[r2SCAN+rVV10] hexagonal Ru(0001) on hexagonal Si₃N₄(10-10) (remark: this method failed a lab check: work of separation): work per unit area to separate the interface into two free surfaces = 2.77 J/m^2
[r2SCAN+rVV10] Zn(0001) on a Ga₂O₃(100) (β-gallia structure) substrate (remark: this method failed a lab check: a work of adhesion's change between two substrates): reversible work per unit area to separate the interface into two free surfaces = 0.48 J/m^2, work of adhesion Wad (at most 2γ_metal) = 0.48 J/m^2, Young's contact angle = 99 °
[r2SCAN+rVV10] tetragonal KAgO(110) on orthorhombic La₃TaO₇(110): work per unit area to separate the interface into two free surfaces = 0.86 J/m^2, shortest nearest-neighbor distance across the interface = 2.42 angstrom, interface dipole (ID) = -0.72 eV
[r2SCAN+rVV10] P42/mnm RuO2(100) on Fm-3m ZrO2(111) (remark: this method failed a lab check: work of separation): work per unit area to separate the interface into two free surfaces = 2.06 J/m^2
[r2SCAN+rVV10] half-Heusler YPtSb(110) on tetragonal CdZnTe₂(100) [zincblende (110)]: work per unit area to separate the interface into two free surfaces = 1.35 J/m^2, shortest nearest-neighbor distance across the interface = 2.80 angstrom, interface dipole (ID) = -0.07 eV
[r2SCAN+rVV10] Ag(111) on a CuAlO₂(01−12) (delafossite structure) substrate (remark: this method failed a lab check: a work of adhesion's change between two substrates): reversible work per unit area to separate the interface into two free surfaces = 0.87 J/m^2, work of adhesion Wad (at most 2γ_metal) = 0.87 J/m^2, Young's contact angle = 107 °
[r2SCAN+rVV10] Pd(111) on a MgSiN₂(100) (β-NaFeO2 structure) substrate (remark: this method failed its lab check): reversible work per unit area to separate the interface into two free surfaces = 2.36 J/m^2, work of adhesion Wad (at most 2γ_metal) = 2.36 J/m^2, Young's contact angle = 76 °
[r2SCAN+rVV10] P21/c HfO2(10-1) on Pnma SrGd2O4(001): work per unit area to separate the interface into two free surfaces = 1.74 J/m^2, shortest nearest-neighbor distance across the interface = 2.04 angstrom, interface dipole (ID) = 1.19 eV